DFT results

gas-phase OH⁺ formation via e⁻ + SiH(OH)₂ → SiH(OH) + OH⁺ + 2e⁻ / CCSD(T)//ωB97X-D3(BJ) (remark: not checked against measurements) / thermochemical onset at 0 K 16.85 eV
gas-phase DEA reaction SnH₂Br + e⁻ → SnH₂⁻ + Br / ωB97M-V//ωB97X-D3(BJ) (remark: not checked against measurements) / thermochemical onset at 0 K 1.11 eV
the gas-phase dissociative ionization e⁻ + BF2(NH3) → BF2 + NH3⁺ + 2 e⁻ / ωB97M-V//ωB97X-D3(BJ) (remark: not checked against measurements) / thermochemical onset at 0 K 10.86 eV
gas-phase dissociative attachment (e + VO(OH)₃ → OH + VO(OH)₂⁻) / CCSD(T)//ωB97X-D3(BJ) (remark: not checked against measurements; some of this molecule's thresholds have a large triples correction) / thermochemical onset at 0 K 3.11 eV
gas-phase electron-impact dissociative ionization e + SO₂Cl → SOCl⁺ + O + 2e / ωB97M-V//ωB97X-D3(BJ) (remark: not checked against measurements) / thermochemical onset at 0 K 13.06 eV
gas-phase negative ion formation via e⁻ + RhFCl₂ → RhCl₂ + F⁻ / ωB97M-V//ωB97X-D3(BJ) (remark: not checked against measurements) / thermochemical onset at 0 K -0.61 eV
gas-phase electron-impact dissociative ionization e + GeCl₂I → GeClI⁺ + Cl + 2e / r2SCAN-D4//ωB97X-D3(BJ) (remark: not checked against measurements) / thermochemical onset at 0 K 11.57 eV
gas-phase DEA reaction OsI₂ + e⁻ → OsI⁻ + I / B2GP-PLYP-D3(BJ)//ωB97X-D3(BJ) (remark: not checked against measurements; includes a large, rough spin-orbit shift) / thermochemical onset at 0 K 1.17 eV